DFT results

ZnVO3 (space group Cmcm), (010) surface, 20.3 Å film by HSE06 → E_vac − E_VBM 7.09 eV
CaSb2F12, atomically thin sheet by PBEsol → E_vac − E_VBM 10.71 eV
monoclinic BaTiO3 (space group P21/m), (0 0 1) face, 6.3 Å film by vdW-DF2 → E_vac − E_VBM 5.55 eV
Ca2CdO3, film, in (001) orientation,, about 10 Å thick ({110} on the underlying cubic axes), with Sr for the outermost Ca by rMGGAC → E_vac − E_VBM 2.69 eV